{"compound": "(La, Ga) co-substituted perovskite BaTiO₃ (2 La on Ba sites and 2 Ga on Ti sites per 8 formula units)", "system": "one quasirandom supercell, relaxed to zero stress, Cm, pseudocubic axes chosen so that a ≤ b ≤ c", "method": "PBEsol on r2SCAN+rVV10 geometries", "remark": "not checked against measurements", "mean Born effective charge of O along a [e]": -3.04, "mean Born effective charge of O along b [e]": -2.98, "mean Born effective charge of O along c [e]": -2.98}
{"compound": "(Sr, Zr) co-substituted perovskite BaTiO₃ (6 Sr on Ba sites and 6 Zr on Ti sites per 8 formula units)", "system": "1 SQS, stress = 0, SG Cc, pseudocubic a ≤ b ≤ c", "method": "PBEsol on r2SCAN+rVV10 geometries", "remark": "not checked against measurements", "mean Born effective charge of O along a [e]": -2.91, "mean Born effective charge of O along b [e]": -2.91, "mean Born effective charge of O along c [e]": -2.81}
{"compound": "perovskite BaTiO₃ with 1 Ga and 1 Ta both substituting for Ti per 8 formula units", "system": "zero-stress geometry with Cm symmetry, lowest-energy atomic arrangement found, axes chosen so that apc ≤ bpc ≤ cpc", "method": "PBEsol on r2SCAN+rVV10 geometries", "remark": "not checked against measurements", "mean Born effective charge of O along a [e]": -3.01, "mean Born effective charge of O along b [e]": -3.01, "mean Born effective charge of O along c [e]": -2.89}
{"compound": "perovskite BaZrO3 with 1 Ga for Zr and 1 Ta for Zr in 8 formula units", "system": "lowest arrangement found, stress-free, space group P4/m, pseudocubic axes a ≤ b ≤ c", "method": "PBEsol on r2SCAN+rVV10 geometries", "remark": "not checked against measurements; its symmetry isn't settled", "mean Born effective charge of O along a [e]": -2.91, "mean Born effective charge of O along b [e]": -2.91, "mean Born effective charge of O along c [e]": -2.91}
{"compound": "perovskite CaTiO3 with 1 Bi for Ca and 1 Na for Ca in 8 formula units", "system": "lowest arrangement found, stress-free, space group Pm, pseudocubic axes a ≤ b ≤ c", "method": "PBEsol on r2SCAN+rVV10 geometries", "remark": "not checked against measurements", "mean Born effective charge of O along a [e]": -3.17, "mean Born effective charge of O along b [e]": -3.14, "mean Born effective charge of O along c [e]": -3.10}
{"compound": "16-formula-unit rock-salt MgO supercell with 2 Zr_Mg and 2 V_Mg", "system": "zero-stress geometry in C2/m, lowest-energy atomic arrangement found, axes chosen so that apc ≤ bpc ≤ cpc", "method": "PBEsol on r2SCAN+rVV10 geometries", "remark": "not checked against measurements", "mean Born effective charge of O along a [e]": -2.12, "mean Born effective charge of O along b [e]": -2.09, "mean Born effective charge of O along c [e]": -2.09}
{"compound": "(Bi, Sc) co-substituted perovskite SrTiO₃ (1 Bi on Sr sites and 1 Sc on Ti sites per 8 formula units)", "system": "one quasi-random cell, stress-free, space group R3, pseudocubic axes a ≤ b ≤ c", "method": "PBEsol on r2SCAN+rVV10 geometries", "remark": "not checked against measurements", "mean Born effective charge of O along a [e]": -2.98, "mean Born effective charge of O along b [e]": -2.98, "mean Born effective charge of O along c [e]": -2.98}
{"compound": "perovskite BaTiO3 with 1 La for Ba and 1 Ga for Ti in 8 formula units", "system": "one quasi-random cell, stress-free, space group R3m, pseudocubic axes a ≤ b ≤ c", "method": "PBEsol on r2SCAN+rVV10 geometries", "remark": "not checked against measurements", "mean Born effective charge of O along a [e]": -3.03, "mean Born effective charge of O along b [e]": -3.03, "mean Born effective charge of O along c [e]": -3.03}
{"compound": "anatase TiO₂ supercell of 16 formula units with 1 Ti replaced by Gd and 1 H added interstitially", "system": "most stable configuration found, fully relaxed, Pm symmetry, ideal anatase axes, a ≤ b", "method": "PBEsol on r2SCAN+rVV10 geometries", "remark": "not checked against measurements", "mean Born effective charge of O along a [e]": -3.07, "mean Born effective charge of O along b [e]": -3.12, "mean Born effective charge of O along c [e]": -2.75, "mean Born effective charge of H along a [e]": 0.48, "mean Born effective charge of H along b [e]": 0.63, "mean Born effective charge of H along c [e]": 0.39}
{"compound": "(La, Sc) co-substituted perovskite BaTiO₃ (4 La on Ba sites and 4 Sc on Ti sites per 8 formula units)", "system": "1 SQS, stress = 0, SG Cc, pseudocubic a ≤ b ≤ c", "method": "PBEsol on r2SCAN+rVV10 geometries", "remark": "not checked against measurements", "mean Born effective charge of O along a [e]": -2.87, "mean Born effective charge of O along b [e]": -2.87, "mean Born effective charge of O along c [e]": -2.94}
{"compound": "rutile TiO₂ with 1 Ti replaced by Ga and 1 O by Cl in a supercell of 16 formula units", "system": "lowest in energy of the arrangements tried, relaxed to σij = 0, Cm space group, indexed on the ideal rutile cell with a ≤ b", "method": "PBEsol on r2SCAN+rVV10 geometries", "remark": "not checked against measurements; the rutile cell can't hold a distortion that may lower it", "mean Born effective charge of O along a [e]": -2.85, "mean Born effective charge of O along b [e]": -2.85, "mean Born effective charge of O along c [e]": -3.58, "mean Born effective charge of Cl along a [e]": -1.29, "mean Born effective charge of Cl along b [e]": -1.29, "mean Born effective charge of Cl along c [e]": -1.46}